ordered SrHf<sub>0.5</sub>Zr<sub>0.5</sub>O<sub>3</sub> in P4/mbm | r2SCAN+rVV10 (remark: doubtful: it includes the strain energy of another functional's geometry) | energy difference ΔE with respect to the I4/m ordered configuration 0.099 meV per atom